First-principles data

| formula | space group | system | method | remark | result | expt. |
|---|---|---|---|---|---|---|
| MnGe2I6 | C2/m | - | SCAN+rVV10 | doubtful | hole mass (harmonic mean over directions) 0.673 m_e | - |
| chalcopyrite SnBeP2 | - | - | r2SCAN+rVV10 | - | calculated smallest direct gap 1.338 eV | - |
| Al2In2N3Sb | Pmm2 | - | DFT (r2SCAN) | without LO-TO splitting | highest zone-center phonon 719 cm⁻¹ | - |
| SrMg5As4 | P-3m1 | - | PET-OMat-S+D3(BJ) (machine-learned potential) | without LO-TO splitting | highest zone-center phonon 292 cm⁻¹ | - |
| Pt3Ru3MoTa | P-6m2 | - | DFT (r2SCAN) | - | formation energy -0.37 eV per atom | - |
| InGaBAlAs4 | Pm | - | mTASK | - | electron effective mass 0.08 electron masses | - |
| Al3In2As2Sb3 | R3m | - | hybrid DFT (HSE06) | doubtful: the gap is so narrow that the bands may be inverted | electron effective mass 0.06 electron masses | - |
| K3Ta2NbO9 | P-3m1 | - | GW (G0W0 from HSE06) | - | calculated smallest direct gap 3.734 eV | - |
| Mg4TeSe3 | Pm-3m | (111) plane strained biaxially by -1% | PBEsol+D3(BJ)-ATM | - | volume 20.7 Å³ per atom | - |
| PdFrH | Cmcm | - | BEEF-vdW | - | elastic Debye temperature 99.03 K | - |
| In2NaCsO2 | Cm | - | DFT (PBEsol) | - | transverse speed of sound in a polycrystal 1.569 km/s; elastic Debye temperature 179.3 K | - |
| CaAl2O4 (calcium monoaluminate) | P2_1/m | - | DFT (LDA) | - | formation energy -3.40 eV per atom | CaAl2O4 (P21/c): formation enthalpy = -2326.3 kJ/mol (298.15 K) |